Simulation summary

r²SCAN+SOC gives Hf3PtCu2Zn3 (space group P-62m) (remark: doubtful: it includes the strain energy of another functional's geometry) a formation energy from the elements of -0.4 eV per atom.
r2SCAN gives the (010) surface of MgTe2 (space group Pnnm) (7.0 Å film) an electron affinity χ of 4.0 eV.
optB88-vdW gives Ir_Co (site 1 of 2) in YCo3O6 (space group C2/m) (1-in-9 replacement) (remark: doubtful: it includes the strain energy of another functional's geometry) a ΔE_sub of 2.0 eV.
GFN1-xTB (tight binding) gives B4As3P (space group P-43m) a hole effective mass (harmonic mean over directions) of 0.207 m_e, a G_H of 129.8 GPa, a Young's modulus (Voigt–Reuss–Hill average) of 305.1 GPa, a highest phonon frequency at q = 0 for the cell used in the calculation of 721.9 cm-1, an E_mix (ref. BP and BAs, both F-43m) of 9.455 meV atom⁻¹ and a Hill-averaged Poisson ratio of 0.175.
PBEsol gives Rh6Al6SiGe2 (space group R-3) a computed energy gap of 0.0 eV.
PBEsol gives Ba5Sr4Mg (space group P4/mmm) a density of states within about 0.2 eV of the Fermi energy of 1.458 states/eV per atom.
AM05 predicts that Sb_P in Sr3MgP (space group Pm-3m) (1-in-8 replacement) has a density of states within about 0.4 eV of the Fermi energy of 0.902 states/eV per atom.
r²SCAN+rVV10 gives K2Pb2Ge2O7 (space group P-3) a cell volume per atom of 17 Å³ per atom.
HSE06 gives the (100) surface of LiCdPSe4 (space group I-4) (film 15.4 angstroms in thickness) a mean NN distance of 2.306 Å, an extent of the slab's atomic coordinates along the surface normal of 15.33 Å and a separation of the closest pair of atoms of 2.133 Å.
r2SCAN gives SrCo4Ge6 (space group I-42m) a density of states within about 0.4 eV of the Fermi energy of 0.393 states/eV per atom.
PET-MAD-S 1.6 (machine-learned potential) predicts that the (110) surface of Sr2Ir (space group Fm-3m) (film 10.1 angstroms in thickness) has a surface energy γ of 0.7 J m⁻².
HSE06 gives S substituting for O (site 1 of 3) in Cd2Mn3O8 (space group C2/m) (1 in 16) (remark: not the ground state) a computed width of the largest electronic gap close to E_F of 2.562 eV, a computed occupied-unoccupied gap of 2.562 eV, a net spin magnetisation per cell of 18 μB and a highest spin moment of any atom of 2.852 μB.